Computed values

At the rev-vdW-DF2 level, the band of the O-H stretch of hydrogen-bonded OH bonded to Hf and Si (one mode per cell) at the reacting site before the step O-HfCl3* + O → O-HfOCl2* + Cl (earlier: HfCl4 binds at O-H and loses Cl as HCl) on alpha-cristobalite SiO2 (101) surface carrying 4.9 × 10¹⁴ single silanols/cm² (simulation cell of 1.6 nm²) shows a bond length averaged over the stretching bonds of 0.990 angstrom.